{"compound": "rhenium cluster (n = 6) on a monolayer WS2 support", "system": "putative global minimum, unreacted with the surface", "method": "PBEsol", "remark": "the same calculation in r2SCAN+rVV10 missed its lab check; rests on an intact structure that is metastable against reacting with the surface", "fragmentation energy into adsorbed clusters of 4 and 2 atoms [eV]": 5.71, "fragmentation energy into adsorbed clusters of 3 and 3 atoms [eV]": 6.12}